CuLa<sub>2</sub>N<sub>3</sub> in Immm, -1.2% biaxial strain in the (100) plane | r²SCAN | electronic density of states near the Fermi level (within about 0.2 eV) 0.456 states/eV per atom | maximum site-projected spin moment 0.158 μB | strain energy 4.036 meV per atom | average in-plane normal stress (+ tensile, − compressive) -3.707 GPa
Pd<sub>4</sub>Ir<sub>3</sub>La<sub>2</sub> in Fmmm | GGA-PBEsol | lowest zone-centre optic mode frequency (negative when imaginary) 21.96 1/cm
MgLa3O in Pm-3m, -2% uniaxial strain along [001] | MACE-MPA-0 (machine-learned potential) | cell volume per atom 26.3 Å^3/atom
Al<sub>4</sub>ZnMgSe<sub>8</sub> in R3m | GGA-PBEsol | electron band mass 0.12 m_0